* Ca₅V₃O₁₂ (Pnma): r2SCAN meta-GGA (remark: the magnetic order is undecided) magnetization 0.04 T, absolute DOS spin polarization at E_F 100 %, energy of the lowest non-ferromagnetic order relative to the ferromagnetic state 0.0 meV per magnetic atom